First-principles data

Within derived from G0W0@HSE06, Ga₄SnSb₂Se (I-42m) is found to have a widening of HSE06's gap by G0W0 of 0.11 eV.